{"compound": "KNa3Te2", "space_group": "P-4m2", "method": "SCAN", "remark": "doubtful", "hole mass (harmonic mean over directions) [m_e]": 1.012}
{"compound": "HfSn3C4", "space_group": "P-43m", "method": "GGA-PBE", "hole mass (harmonic mean over directions) [m_e]": 0.758, "shear modulus (Hill average) [GPa]": 65.78, "Young's modulus (Hill average) [GPa]": 168.7, "highest zone-centre vibration of the computed cell [cm⁻¹]": 696.4, "energy of mixing from HfC and SnC in the F-43m structure [meV/atom]": 55.66}
{"compound": "ScInO₃ (scandium indium oxide)", "space_group": "Pna2₁, no. 33", "method": "r²SCAN", "remark": "doubtful", "hole mass (harmonic mean over directions) [m_e]": 2.271}
{"compound": "chalcopyrite CdSnP2", "space_group": "I-42d", "method": "RPBE", "remark": "doubtful: the gap is so narrow that the bands may be inverted", "hole mass (harmonic mean over directions) [m_e]": 0.066}
{"compound": "Al₅P₃As₂", "space_group": "Imm2, no. 44", "method": "PBE+D3(BJ)", "hole mass (harmonic mean over directions) [m_e]": 0.301}
{"compound": "In4Ga2AsP5", "space_group": "Cm", "method": "DFT-LDA", "hole mass (harmonic mean over directions) [m_e]": 0.116, "energy of mixing from In2GaP3 and In2GaAs3 in the Imm2 structure [meV/atom]": -0.105}
{"compound": "Cs2LiGaH4F2", "space_group": "C2/m", "method": "DFT-LDA", "remark": "doubtful", "hole mass (harmonic mean over directions) [m_e]": 0.772}
{"compound": "Li₂Zn₂AsP", "space_group": "P-4m2, no. 115", "method": "GGA-PBE", "hole mass (harmonic mean over directions) [m_e]": 0.166, "highest zone-centre vibration of the computed cell [cm⁻¹]": 377.0, "energy of mixing from LiZnP and LiZnAs in the F-43m structure [meV/atom]": 5.282}
{"compound": "behierite (BTaO₄)", "method": "GGA-PBE", "hole mass (harmonic mean over directions) [m_e]": 1.886, "highest zone-centre vibration of the computed cell [cm⁻¹]": 963.0}
{"compound": "NaLiZn₃Te₄ (sodium lithium zinc telluride)", "space_group": "P-43m, no. 215", "method": "GGA-PBEsol", "hole mass (harmonic mean over directions) [m_e]": 0.246, "shear modulus (Hill average) [GPa]": 16.71, "Young's modulus (Hill average) [GPa]": 43.30, "elastic constant C11 [GPa]": 54.82, "elastic constant C12 [GPa]": 25.42, "elastic constant C44 [GPa]": 18.21}
{"compound": "SnSSe", "space_group": "Cm", "system": "sheet, 1 layer", "method": "DFT-LDA", "hole mass (harmonic mean over directions) [m_e]": 0.438}
{"compound": "Ge₄SSe₃", "space_group": "Pmc2₁, no. 26", "method": "rev-vdW-DF2", "hole mass (harmonic mean over directions) [m_e]": 0.370}
{"compound": "Cd2Sn2AsP3", "space_group": "C2", "method": "DFT-LDA", "remark": "doubtful: the gap is so narrow that the bands may be inverted", "hole mass (harmonic mean over directions) [m_e]": 0.058}
{"compound": "Sn₃ZnO₄ (tin zinc oxide)", "space_group": "Pmm2, no. 25", "system": "two-dimensional crystal, N = 2 layers", "method": "PBE+D3(BJ)", "hole mass (harmonic mean over directions) [m_e]": 0.732}
{"compound": "ScBiSb₂Te₆", "space_group": "Pm, no. 6", "method": "DFT-LDA", "hole mass (harmonic mean over directions) [m_e]": 0.109, "energy of mixing from BiSbTe3 and ScSbTe3 in the P2/m structure [meV/atom]": -1.480}
{"compound": "Se", "space_group": "P3₁21, no. 152", "method": "rev-vdW-DF2", "hole mass (harmonic mean over directions) [m_e]": 0.249, "measured": "hole mass 1.4 m_e (trigonal, density-of-states)"}
{"compound": "NaLiH4N2", "space_group": "Fdd2", "method": "PBEsol+D3(BJ)", "hole mass (harmonic mean over directions) [m_e]": 1.160}
{"compound": "Zr₂SnGeSi₂N₈", "space_group": "Pm, no. 6", "method": "MS2", "remark": "doubtful", "hole mass (harmonic mean over directions) [m_e]": 1.598}
{"compound": "Zn₃CdP₈ (zinc cadmium phosphide)", "space_group": "C222, no. 21", "method": "GGA-PBEsol", "hole mass (harmonic mean over directions) [m_e]": 0.242, "energy of mixing from CdP2 and ZnP2 in the I4122 structure [meV/atom]": 4.291}
{"compound": "Sc₂GeSiO₇", "space_group": "Cm, no. 8", "method": "GGA-PBEsol", "remark": "doubtful", "hole mass (harmonic mean over directions) [m_e]": 2.916}
{"compound": "BiSb₃STeSe₄", "space_group": "Cm, no. 8", "method": "PBE+D3(BJ)", "remark": "doubtful: the gap is so narrow that the bands may be inverted", "hole mass (harmonic mean over directions) [m_e]": 0.588}
{"compound": "Ge₃Sn₃N₈", "space_group": "P-6, no. 174", "method": "DFT-LDA", "remark": "doubtful", "hole mass (harmonic mean over directions) [m_e]": 2.901}
{"compound": "GaAlPSb", "space_group": "P222₁, no. 17", "method": "revPBE", "hole mass (harmonic mean over directions) [m_e]": 0.195}
{"compound": "quartz-type GaPO₄", "method": "DFT-LDA", "remark": "doubtful", "hole mass (harmonic mean over directions) [m_e]": 7.711}